According to r2SCAN, TaW$_{4}$ (space group I4/mmm) has a density of 18.71 g/cm3, an energy above the convex hull of competing phases of 0 meV atom⁻¹, an atomisation energy per atom of 8.05 eV per atom and a total density of states (TDOS) at E$_{F}$ of 0.30 per eV per atom.

According to r2SCAN+rVV10, CsTh$_{2}$As$_{3}$ (space group P$\bar{6}$m2) has a density of 6.92 g/cm3, an energy above the convex hull of competing phases of 63 meV atom⁻¹ and an atomisation energy per atom of 5.04 eV per atom.

According to r2SCAN, Sr3Pt2O7 (space group Cmc21) has a density of 7.87 g/cm3, an energy above the convex hull of competing phases of 30 meV atom⁻¹ and an atomisation energy per atom of 4.98 eV per atom.

According to r2SCAN+rVV10, BaSnAs$_{2}$ (space group I4/mcm) has a density of 6.00 g/cm3, an energy above the convex hull of competing phases of 1 meV atom⁻¹ and an atomisation energy per atom of 3.75 eV per atom.

According to r2SCAN, MoPt$_{3}$ (space group C2/m) has a density of 18.63 g/cm3, an energy above the convex hull of competing phases of 13 meV atom⁻¹, an atomisation energy per atom of 5.97 eV per atom and a total density of states (TDOS) at E$_{F}$ of 0.79 per eV per atom.

According to r2SCAN, Zr$_{13}$N$_{15}$ (space group C2/m) has a density of 6.47 g/cm3, an energy above the convex hull of competing phases of 4 meV atom⁻¹, an atomisation energy per atom of 7.08 eV per atom and a total density of states (TDOS) at E$_{F}$ of 0.21 per eV per atom.

According to r2SCAN, Nb$_{4}$O$_{5}$N$_{3}$ (space group Pmm2) has a density of 5.26 g/cm3, an energy above the convex hull of competing phases of 83 meV atom⁻¹, an atomisation energy per atom of 6.64 eV per atom and a total density of states (TDOS) at E$_{F}$ of 0.22 per eV per atom.

At the r2SCAN level, RbBa$_{7}$Sc$_{4}$Nb$_{4}$O$_{24}$ (space group P$\bar{4}$m2) shows a density of 5.88 g/cm3, an energy above the convex hull of competing phases of 24 meV atom⁻¹, an atomisation energy per atom of 6.42 eV per atom and a total density of states (TDOS) at E$_{F}$ of 0.29 per eV per atom.

At the r2SCAN+rVV10 level, SnAs (space group Pbam) shows a density of 5.20 g/cm3, an energy above the convex hull of competing phases of 43 meV atom⁻¹ and an atomisation energy per atom of 3.31 eV per atom.

At the r2SCAN+rVV10 level, ScZrTe4 (space group P2/m) shows a density of 5.86 g/cm3, an energy above the convex hull of competing phases of 63 meV atom⁻¹, an atomisation energy per atom of 4.45 eV per atom and a total density of states (TDOS) at E$_{F}$ of 0.36 per eV per atom.

At the r2SCAN level, NaCa3IrO6 (space group R-3c) shows a density of 5.23 g/cm3, an energy above the convex hull of competing phases of -3 meV atom⁻¹ and an atomisation energy per atom of 5.21 eV per atom.

According to r2SCAN+rVV10, Cs$_{2}$Ba$_{14}$Ti$_{2}$O$_{17}$ (space group P4/nmm) has a density of 4.67 g/cm3, an energy above the convex hull of competing phases of 31 meV atom⁻¹, an atomisation energy per atom of 5.37 eV per atom and a total density of states (TDOS) at E$_{F}$ of 0.16 per eV per atom.

At the r2SCAN level, Zr$_{3}$Re$_{5}$Be (space group R$\bar{3}$) shows a density of 13.44 g/cm3, an energy above the convex hull of competing phases of 8 meV atom⁻¹, an atomisation energy per atom of 6.91 eV per atom and a total density of states (TDOS) at E$_{F}$ of 0.57 per eV per atom.

At the r2SCAN+rVV10 level, (N2O)(SO2F2)3 (space group P1) shows a density of 2.31 g/cm3, an energy above the convex hull of competing phases of 36 meV atom⁻¹ and an atomisation energy per atom of 3.83 eV per atom.

At the r2SCAN level, ScZr3C3Cl2 (space group P3m1) shows a density of 4.89 g/cm3, an energy above the convex hull of competing phases of 13 meV atom⁻¹, an atomisation energy per atom of 6.60 eV per atom and a total density of states (TDOS) at E$_{F}$ of 0.20 per eV per atom.

According to r2SCAN+rVV10, RbCuTe (space group P4/nmm) has a density of 5.34 g/cm3, an energy above the convex hull of competing phases of 96 meV atom⁻¹ and an atomisation energy per atom of 3.07 eV per atom.